First-principles data

a-InGaZnO (In:Ga:Zn = 3:1:2), In atom (bonded to 6 O; 3.76 Å from the defect) at an O vacancy holding two H (charge 0; as two H on metals; the missing O was bonded to 2 In, 1 Ga and 1 Zn; nearest metals In at 2.0 Å, In at 2.2 Å, Ga at 2.3 Å, Zn at 2.8 Å and Ga at 3.3 Å) by LAK on r²SCAN geometries (remark: such values missed their lab check, which had only other elements; a learned potential made the glass; includes a lasting rearrangement of the glass) -> indium-115 quadrupolar coupling C_Q -298 MHz
amorphous oxide of In and Zn in the atomic ratio 1:5, In atom (bonded to 5 O at 2.10 to 2.21 Å), quenched sample no. 4, free of defects by HSE06 on r²SCAN geometries (remark: such values missed their lab check, which had only other elements; a learned potential made the glass) -> indium-115 quadrupolar coupling C_Q 279 MHz
amorphous In-Zn oxide (In:Zn = 1:2), In atom (bonded to 4 O; 2.63 Å from the defect) at interstitial H (charge -1; as a hydroxyl; nearest metals Zn at 2.4 Å, Zn at 2.4 Å, In at 2.6 Å, In at 2.7 Å and Zn at 2.7 Å) by HSE06 on r²SCAN geometries (remark: such values missed their lab check, which had only other elements; a learned potential made the glass; it may ionize in a larger cell; metals trap two of the electrons, and in HSE06 such forms are almost never as stable as charge +1; includes a lasting rearrangement of the glass) -> indium-115 quadrupolar coupling C_Q 301 MHz
a-InGaZnO (In:Ga:Zn = 3:1:1), In atom (with a share of the trapped electrons; neighbours O at 2.14, 2.14 and 2.17 Å; nearest metal Ga at 2.65 Å; 1.52 Å from the defect) at an O vacancy (charge 0; the missing O was bonded to 1 In and 2 Ga; nearest metals In at 1.5 Å, Ga at 1.6 Å, Ga at 2.4 Å, Zn at 2.7 Å and In at 3.4 Å) by r2SCAN (remark: such values missed their lab check, which had only other elements; a learned potential made the glass) -> indium-115 quadrupolar coupling C_Q -366 MHz, quadrupole asymmetry parameter η 0.72